* rhombohedral CoLa$_2$Si (R3m, No. 160), (11$\bar{2}$0) surface, 4.0-Å-thick slab: r2SCAN E$_{vac}$ − E$_F$ 3.05 eV
* orthorhombic Bi$_4$InAg$_3$Sr$_2$ (C222, No. 21), Mg-on-Ag substitution (4-fold site), 1 out of 9: r2SCAN substitution energy E$_{sub}$ -0.39 eV
* tetragonal tungstia (P4/nmm, No. 129), Er-on-W substitution, dopant: Er, 25%: PBEsol length of lattice vector a 5.462 Å, c-axis lattice parameter 4.026 Å, doped-site bond distance d$_{avg}$, averaged over the 6 nearest neighbours 2.102 Å, change in cell volume per atom 8.138 %
* monoclinic Y$_4$Ba$_2$Se$_5$S (C2/m, No. 12): SevenNet-l3i5 (machine-learned potential) Voigt–Reuss–Hill shear modulus 29.55 GPa, Hill-averaged Young's modulus 76.11 GPa, frequency of the highest optical mode at Γ in the computed cell 271.5 cm^-1, enthalpy of mixing ΔH$_{mix}$ from the P$\bar{3}$m1 end members BaY$_2$S$_3$ and BaY$_2$Se$_3$ -11.13 meV atom⁻¹, isotropic Poisson ratio (VRH) 0.288, polycrystalline P-wave velocity 4.286 km/s